First-principles data

## OsAl (Pm-3m), Cd on Os's site, rich limits set by the pure elements or spontaneous vacancies, ignoring other compounds
PBEsol on r2SCAN geometries results
remark: not checked against measurements
solution energy (Os-rich, Cd from bulk Cd): 0.97 eV
solution energy (Al-rich, Cd from bulk Cd): 0.26 eV